| crystal | case | method | remark | initial-state ΔBE(O 1s) vs. the O mean in the defect-free film [eV] | initial-state O 1s core-level shift (CLS) from the same atom's binding energy in the pristine structure [eV] |
|---|---|---|---|---|---|
| amorphous InGaZnO4 of low density (5.53 g/cm³) | O atom (bonded to 2 Ga and 1 Zn; 2.97 Å from the defect) at an O vacancy (charge 0; the missing O was bonded to 1 In, 2 Ga and 1 Zn; nearest metals Ga at 1.7 Å, Zn at 1.8 Å, In at 2.4 Å, Ga at 2.5 Å and Ga at 3.4 Å) | r2SCAN | not checked against measurements; a learned potential made the glass; with the core hole its sign may differ | 0.30 | -0.22 |